At the SG4 level, the (001) surface of CaCoGa4 (Pmma) (6.8 Å film) shows a DOS near EF (about ±0.2 eV) of 0.863 states/eV per atom.
At the HSE06 level, a (010)-oriented surface of Sc6PAs5 (C2/m, no. 12) (17.1 Å film) shows a DOS near EF (about ±0.2 eV) of 0.126 states/eV per atom.
According to HSE06, a thin (100)-oriented layer of CaCu9Cd2 (about 8 Å thick, with Hg for the outermost Cd) has a DOS near EF (about ±0.2 eV) of 0.297 states/eV per atom.
At the optPBE-vdW level, a (010)-oriented surface of HfMoN2 (Pnma, no. 62) (7.5 Å film) shows a DOS near EF (about ±0.2 eV) of 0.408 states/eV per atom.
At the r2SCAN level, a (101)-oriented surface of dichromium boride (I4/mcm, no. 140) (9.8 Å film) shows a DOS near EF (about ±0.2 eV) of 0.916 states/eV per atom.
According to LDA, a (110)-oriented surface of Zr2TiNi (P4mm, no. 99) (8.7 Å film) has a DOS near EF (about ±0.2 eV) of 1.226 states/eV per atom.
At the SG4 level, a (110) film of MgIr8 (about 12 Å thick ({100} on the underlying cubic axes), with Pt for the outermost Ir) shows a DOS near EF (about ±0.2 eV) of 1.140 states/eV per atom.
According to PBEsol, ScZr2Zn3 (P4/mmm, no. 123) has a DOS near EF (about ±0.2 eV) of 0.789 states/eV per atom, a Voigt–Reuss–Hill shear modulus of 39.49 GPa, an aggregate Young's modulus Y (VRH) of 105.2 GPa, a c11 of 129.9 GPa, a c12 of 85.60 GPa and a c13 of 96.85 GPa.
According to r2SCAN, a thin (100)-oriented layer of TiAu (about 14 Å thick, with Cu for the outermost Au) has a DOS near EF (about ±0.2 eV) of 0.737 states/eV per atom, a near-EF spin polarization of 25.75 % and a maximum spin magnetic moment on a single atom of 1.162 μ_B.
At the r2SCAN level, a (11-20)-oriented surface of MgNi4P2 (R-3m, no. 166) (9.4 Å film) shows a DOS near EF (about ±0.2 eV) of 0.625 states/eV per atom.
According to r2SCAN, a (001)-oriented surface of Co2Ag2Cu (C2/m, no. 12) (5.5 Å film) has a DOS near EF (about ±0.2 eV) of 0.556 states/eV per atom, a near-EF spin polarization of -45.43 % and a maximum spin magnetic moment on a single atom of 2.076 μ_B.
According to LDA, a (110)-oriented surface of ruthenium monohydride (Fm-3m, no. 225) (9.8 Å film) has a DOS near EF (about ±0.2 eV) of 0.762 states/eV per atom.
According to r2SCAN+SOC, a (10-10)-oriented surface of Y3AuAl3Si2 (P-62m, no. 189) (17.9 Å film) has a DOS near EF (about ±0.2 eV) of 0.392 states/eV per atom.
At the r2SCAN level, a (110)-oriented surface of Ir5Co4 (I4/mmm, no. 139) (11.0 Å film) (remark: not the ground state) shows a DOS near EF (about ±0.2 eV) of 1.134 states/eV per atom, a near-EF spin polarization of -18.51 % and a maximum spin magnetic moment on a single atom of 2.159 μ_B.
At the r2SCAN+rVV10+SOC level, HfMoN (P4/nmm, no. 129) shows a DOS near EF (about ±0.2 eV) of 0.363 states/eV per atom.
According to HSE06, a (110)-oriented surface of Y2HfN3 (I4/mmm, no. 139) (9.5 Å film) has a DOS near EF (about ±0.2 eV) of 0.172 states/eV per atom.
According to r2SCAN+SOC, a (10-10)-oriented surface of Ca2Pd4InSn (P-3m1, no. 164) (7.9 Å film) (remark: doubtful) has a DOS near EF (about ±0.2 eV) of 0.468 states/eV per atom.
At the HSE06 level, a (110)-oriented surface of Mg3IrAu2 (P4/mmm, no. 123) (4.4 Å film) shows a DOS near EF (about ±0.2 eV) of 0.418 states/eV per atom.
At the OFR2 level, the (10-10) surface of Rh3Sn (P63/mmc) (14.5 Å film) (remark: doubtful) shows a DOS near EF (about ±0.2 eV) of 0.827 states/eV per atom.
According to r2SCAN, a (10-10)-oriented surface of Ti3Co2Cu (P-3m1, no. 164) (3.6 Å film) (remark: doubtful) has a DOS near EF (about ±0.2 eV) of 0.836 states/eV per atom, a near-EF spin polarization of 20.24 % and a maximum spin magnetic moment on a single atom of 0.820 μ_B.
At the EV93 level, a (100)-oriented surface of Ag3Te (I4/mmm, no. 139) (10.7 Å film) shows a DOS near EF (about ±0.2 eV) of 0.171 states/eV per atom.
At the HSE06 level, MgScAu2 (Fm-3m) shows a DOS near EF (about ±0.2 eV) of 0.412 states/eV per atom and a mean Fermi velocity ⟨vF⟩ of 8.974 10⁵ m/s.
At the PBEsol level, a (100)-oriented surface of Zr2Ni2In (Cmmm, no. 65) (7.8 Å film) shows a DOS near EF (about ±0.2 eV) of 0.952 states/eV per atom.
According to SG4, a (11-20)-oriented surface of NiBiTe (P3m1, no. 156) (12.0 Å film) has a DOS near EF (about ±0.2 eV) of 0.437 states/eV per atom.